DFT results

a (010)-oriented Ga$_2$Ni$_4$La$_3$ surface (No. 12) (d$_{slab}$ = 8.4 Å) was studied in vdW-DF2, where its density of states within about 0.2 eV of the Fermi energy equals 0.883 states/eV per atom.

Si$_7$C (No. 6) was studied in r²SCAN, where its density of states within about 0.4 eV of the Fermi energy equals 0.072 states/eV per atom.

Cu$_{Os}$ in CsCl-type osmium monosilicide (substituted fraction x = 1/16) was studied in GGA-PBEsol, where its energy of substitution equals 1.9 eV.

Within r2SCAN+SOC, neutral V$_{Cu}$ (site 1 of 3) in Cu$_3$Pd$_4$Pt (No. 51) (calculated in a cell of 32 atoms) is found to have a density of states within about 0.4 eV of the Fermi energy of 0.890 states/eV per atom.

Within r2SCAN+rVV10, Cr$_{Mo}$ (next to 6 Se) in a sheet of Mo$_2$NbSe$_4$Te$_2$ (substituted fraction x = 1/6) (remark: doubtful: the cells may differ in a second way, such as a distortion that only some of them made, so their differences needn't come from the stated change) is found to have a workfunction of 5.4 eV.

Neutral V$_{K}$ (site 2 of 2) in Mn$_3$K$_2$S$_4$ (No. 13) (calculated in a cell of 36 atoms) was studied in HISS (remark: not the ground state), where its computed largest E$_g$ near the Fermi energy equals 2.810 eV, its total spin moment m$_s$ of the cell equals 59 μ_B and its largest single-site spin moment (m$_{max}$) equals 4.489 μ_B.

Within r²SCAN, a (11-20)-oriented ordered Rb$_{0.8}$K$_{0.2}$H surface (No. 166) (d$_{slab}$ = 4.1 Å) is found to have an E$_{surf}$ of 0.3 J/m2.

Ga substituting for Al in MnAl (P4/mmm) (5% Ga) was studied in GGA-PBEsol, where its cell parameter a equals 2.725 Å, its length of lattice vector c equals 3.430 Å, its average of the 12 shortest interatomic distances from the doping site equals 2.627 Å and its relative change in volume per atom equals -0.071 %.

Within r²SCAN, Bi substituting for Ba (10-fold site) in BaIrO3 (C2/c) (1 in 6) is found to have an energy of substitution of 4.7 eV.

Within HSE, a (11-20)-oriented NbCrCN surface (No. 160) (d$_{slab}$ = 4.6 Å) (remark: doubtful) is found to have a workfunction of 4.0 eV.

A neutral Zr-on-Ni antisite (7-fold site) in ZrNi3Ge2 (P63/mmc) (36-atom cell, from the pure elements) was studied in r2SCAN+rVV10, where its defect formation enthalpy ΔH$_f$ equals 1.4 eV.

Neutral V$_{Ge}$ (next to 1 Ge and 4 Ru) in RhRu$_3$La$_2$Ge$_4$ (No. 115) (calculated in a cell of 30 atoms) was studied in r²SCAN, where its mean outward displacement of first-shell atoms from the defect site equals -0.146 Å and its maximum host-atom displacement equals 0.205 Å.

Within vdW-DF3-opt1, a (101)-oriented Cu$_2$SiSe$_4$ surface (No. 121) (d$_{slab}$ = 4.7 Å) is found to have a workfunction of 5.8 eV.

a (11-20)-oriented Ti$_4$SiC$_2$S surface (No. 187) (d$_{slab}$ = 7.7 Å) was studied in r²SCAN, where its E$_{surf}$ equals 2.3 J/m2.

Neutral V$_{Zr}$ (site 1 of 2) in ZrHfSe$_2$Te$_2$ (No. 156) (calculated in a cell of 48 atoms) was studied in r2SCAN-L (remark: doubtful: the cell, or its vacuum, may be too small for this result), where its density of states within about 0.4 eV of the Fermi energy equals 0.222 states/eV per atom.

BaSrIn₄P₄ (P2/m, no. 10) was studied in HSE (remark: doubtful: it includes the strain energy of another functional's geometry), where its alloy formation enthalpy from the R-3m parent compounds SrIn$_2$P$_2$ and BaIn$_2$P$_2$ equals 3.860 meV atom⁻¹.

CdZnSn2As4 (I-4) was studied in r²SCAN, where its E$_{form}$ equals -0.2 eV/atom.

The (010) surface of Ta3Mo (P21/m) (6.9 Å film) was studied in r2SCAN+D3(BJ)+SOC, where its density of states within about 0.2 eV of the Fermi energy equals 0.977 states/eV per atom.

RuV$_3$ (No. 225) was studied in optB88-vdW, where its density of states within about 0.4 eV of the Fermi energy equals 0.701 states/eV per atom.

Within SevenNet-l3i5 (machine-learned potential), Cd$_{Al}$ in AlIn$_3$AsSb$_3$ (No. 25) (substituted fraction x = 1/4) is found to have an energy of substitution of 0.1 eV.

Within SCAN+rVV10, a (10-11)-oriented AuPt$_2$Sr$_4$ surface (No. 166) (d$_{slab}$ = 8.8 Å) (remark: doubtful: it includes the strain energy of another functional's geometry) is found to have an E$_{surf}$ of 0.7 J/m2.

Neutral V$_{Ag}$ in Cu$_3$Ag$_2$ (No. 84) (30-site supercell, μ_Ag at the Ag-rich limit) was studied in r2SCAN+D3(BJ), where its defect formation enthalpy ΔH$_f$ equals 1.1 eV.

a (10-10)-oriented Cu$_2$PtSc$_4$Mg surface (No. 166) (d$_{slab}$ = 5.4 Å) was studied in HISS, where its density of states within about 0.2 eV of the Fermi energy equals 0.597 states/eV per atom.

MgAg3Ga3 (R-3) was studied in OFR2, where its computed electronic band gap equals 0.0 eV.

The (10-10) surface of C14 HfFe2 (P63/mmc) (4.2 Å film) was studied in r2SCAN+rVV10, where its magnetic moment equals 1.5 μB/atom.

Within MS-PBEl, Ti2Rh (I4/mmm) is found to have a density of states within about 0.4 eV of the Fermi energy of 0.569 states/eV per atom.

ZnCd$_4$S$_4$Te (No. 44) was studied in r²SCAN (remark: doubtful), where its harmonic mean of the directional hole effective masses equals 0.548 m0.

Ti2ZnN (P63/mmc) was studied in LDA, where its density of states within about 0.4 eV of the Fermi energy equals 0.569 states/eV per atom.

The (11-20) surface of La2NiCuGe2 (P-6m2) (6.2 Å film) was studied in LDA, where its workfunction equals 3.7 eV.

P substituting for C (site 1 of 2) in GeSi11C2 (R3m) (1 in 6) was studied in MACE-MPA-0 (machine-learned potential), where its energy of substitution equals -2.1 eV.

Within GGA-PBEsol, IrCo3Al4 (P4/mmm) (remark: doubtful: the average over energy may be far from the value at the Fermi level itself, and can even change the other way) is found to have a density of states within about 0.4 eV of the Fermi energy of 0.416 states/eV per atom.

Within r²SCAN, V substituting for Mo in 3R-MoS2 (R3m) (1 in 12) (remark: doubtful: it includes the strain energy of another functional's geometry) is found to have an energy of substitution of 0.0 eV.